First-principles data

Q: What does r2SCAN, from the Fermi surface give for orthorhombic Sr5LaAlSi5 [No. 38]?
A: The average unscreened plasma frequency is 1.60 eV.

Q: What does r2SCAN+rVV10 give for rhombohedral BaHSI [No. 160]?
A: The ΔE_f is -1.45 eV/atom.

Task: estimate the DFT-r2SCAN result for rhombohedral BaPb2P2 [No. 166].
Answer: D_calc 6.50 g/cm³, energy relative to competing phases 105 meV per atom, cohesive energy E_c 3.43 eV/atom and electronic density of states at the Fermi level N(E_F) 0.02 per eV per atom

Task: estimate the DFT-r2SCAN result for MgIr3Al2 [Cmmm].
Answer: ΔE_f -0.89 eV/atom

Q: What does r2SCAN, with polar phonons by Feynman's polaron give for chalcopyrite AgAlSe2 [I-42d]?
A: The m_p* (large electron polaron) is 0.176 m₀.

Q: What does DFT-r2SCAN give for triclinic ordered Mg2.5Cd0.5TeO6 [No. 1]?
A: The ΔE_f is -2.15 eV/atom.

Q: What does r2SCAN+D4 give for PtBr2 [Pnnm]?
A: The average volume per atom is 27.2 A^3/atom.

Task: estimate the DFT-r2SCAN result for tetragonal Pt2ZnGe3 [No. 115].
Answer: magnetic moment per atom 0.00 Bohr magnetons per atom

Q: What does r2SCAN+rVV10 give for monoclinic CsGaSe3 [No. 14]?
A: The D_calc is 4.60 g/cm³, the energy relative to competing phases is 5 meV per atom and the cohesive energy E_c is 3.32 eV/atom.

Task: estimate the r2SCAN+rVV10 result for monoclinic Y4CI5 [No. 12].
Answer: ΔE_f -1.32 eV/atom

Task: estimate the DFT-r2SCAN result for monoclinic LaLuSc2O6 [No. 11].
Answer: ΔE_f -3.80 eV/atom

Task: estimate the r2SCAN+D4 result for CuAuH2S2 [Cmme].
Answer: wavenumber of the lowest optical phonon at the Γ point -55 cm^-1 and highest optical phonon frequency for q → 0 including the nonanalytic term 2560 cm^-1

Q: What does PBEsol, Reuss's bound at 300 K give for tetragonal BaPt2Cd4 [No. 136]?
A: The bulk modulus in the Reuss approximation at room temperature calculated with the PBEsol functional is 76.4 GPa.

Task: estimate the DFT-r2SCAN result for orthorhombic KAgO2 [No. 63].
Answer: hole effective mass in the heaviest direction 11.87 m₀, energy separation to the next band at the valence band maximum 0.06 eV, minimum energy separation to the next conduction band for states near the CBM 0.00 eV, smallest energy separation to the next band among states near the valence band maximum 0.01 eV, splitting between the spin-up and spin-down conduction band minima 0.00 eV and energy separation between the VBM and the opposite-spin valence band edge 0.00 eV

Q: What does PBEsol, quasi-harmonic to first order give for tetragonal ScCu2Si2 [No. 139]?
A: The direction-averaged linear CTE at room temperature from PBEsol is 11.4 ×10⁻⁶ K⁻¹, the average linear thermal expansion coefficient from 300 to 1000 K calculated with PBEsol is 12.4 ×10⁻⁶ K⁻¹ and the Grüneisen γ (PBEsol, 300 K) is 1.72.

Task: estimate the DFT-HSE06 result for wurtz-stannite Li2CdSnS4.
Answer: calculated band-gap energy 3.10 eV
Experimentally, Li2CdSnS4 (Pmn21) has a band gap of 3.26 eV (orthorhombic).